PBEsol on HSE06 geometries gives Sn incorporated on the Hf sublattice neighboring Ca incorporated on the Hf sublattice in baddeleyite-type HfO2 (charge -1, spin 1/2, about C1 symmetry, nucleus: Hf with 7 O at 2.04 to 2.21 Å, 3.14 Å from the atom with the most spin) (remark: this charge is never the stable one) a N↑ − N↓ in the atom's Voronoi cell of -0.004 electrons.